Crystal & Space group & Method & Direction-averaged hole mass m$_h$ (harmonic mean) [m_0] \\
\hline
Pb$_4$Sn$_2$P$_2$O$_{13}$ & Imm2, No. 44 & GGA-PBE & 0.866 \\